Simulation summary

PBEsol on HSE06 geometries predicts that an In monovacancy (VIn) in InGaZnO4 (space group P2/m) (Ga and Zn ordered in rows, charge -1, spin 1, on the In site with 6 O at a mean 2.19 Å, about C2h symmetry, nucleus: Ga with 5 O at 1.87 to 2.17 Å, 4.8 Å from the atom with the most spin, mean of 4 alike) (remark: this charge is never the stable one) has a nuclear quadrupole coupling constant (NQCC) of gallium-69 of 7.36 MHz and a net spin within the atom's Voronoi cell of 0.000 electrons.
HSE06 predicts that Sn on Ga's site next to a vacancy of Ga in wurtzite GaN (space group P63mc) (charge -1, spin 1/2, about C1 symmetry, nucleus: Ga with 4 N at 1.92 to 1.95 Å, 1.93 Å from the atom with the most spin) has a nuclear quadrupole coupling constant (NQCC) of gallium-69 of -14.2 MHz, a ηQ of 0.61, a net spin within the atom's Voronoi cell of -0.003 electrons, a spin-up minus spin-down s occupation in the atom's PAW sphere of -0.005 electrons, a p contribution to the site's PAW-sphere spin magnetisation of -0.011 electrons and a d-projected spin magnetization within the atom's PAW sphere of 0.011 electrons.
PBEsol on HSE06 geometries predicts that a defect pair of a Si-for-Ga substitution and the O self-interstitial (Si_Ga–O_i) in β-Ga2O3 (space group C2/m) (charge 0, spin 1/2, on the Ga site with 4 O at a mean 1.84 Å, about C1 symmetry, nucleus: Ga with 6 O at 1.92 to 2.09 Å, 3.38 Å from the atom with the most spin) (remark: this charge is never the stable one) has a nuclear quadrupole coupling constant (NQCC) of gallium-69 of -12.4 MHz and a net spin within the atom's Voronoi cell of 0.000 electrons.